First-principles data

formula	symmetry	system	functional	remark	result
cubic Fe4PtPd	No. 216	-	EAM (force field)	-	longitudinal speed of sound in a polycrystal 5.341 km/s; transverse speed of sound in a polycrystal 2.732 km/s; elastic Debye temperature 392.5 K
monoclinic NbWS4	No. 10	-	HSE06+D3(BJ)	-	density of states within about 0.2 eV of the Fermi level 0.352 states/eV per atom
cubic Zr4P	No. 221	-	OFR2	-	density of states within about 0.2 eV of the Fermi level 1.115 states/eV per atom
Mg3GaN3	P63/mmc	-	DFT (PBEsol)	-	density 3.174 g/cm³; mean distance to the nearest neighbour 1.925 Å; lattice constant a 3.560 Å; lattice constant c 17.61 Å; mean distance from the Ga site to its 2 nearest neighbours 1.760 Å
triclinic C4H6Cl10Ge4	No. 2	-	HSE06+D3	-	calculated band gap 5.3 eV
monoclinic GaAl6NAs6	No. 8	-	r2SCAN meta-GGA	-	volume 21 Å³ per atom
MoPO4	Cmcm	at 15 GPa	HSE06 hybrid DFT	not the ground state	calculated band gap 2.5 eV
monoclinic Pd4Cu3Sn2	No. 12	-1% (100) biaxial strain	SevenNet-l3i5 (machine-learned potential)	-	volume 15 Å³ per atom